{"compound": "Sr2TiRuO6", "space_group": "P4/mcc, no. 124", "method": "DFT-PBE", "D(E) averaged from about 0.4 eV below to about 0.4 eV above E_F [states/eV per atom]": 0.384, "ΔE vs. I4/m order [meV per atom]": 6.578}